Computed values

[r2SCAN+SOC] La6As3TeSe2 (P-1), neutral La vacancy (next to 3 As, 1 Se and 2 Te), 36-atom supercell, elemental reference states (remark: doubtful: it includes the strain energy of another functional's geometry): defect formation energy = 3.26 eV